Computed values

## Pb$_{5}$O$_{4}$S in P2$_{1}$/m
r²SCAN+rVV10 results
energy of formation: -1.12 eV/atom

## Fe$_{3}$Mn$_{3}$Ge$_{2}$P in P-62m
r2SCAN results
energy of formation: -0.31 eV/atom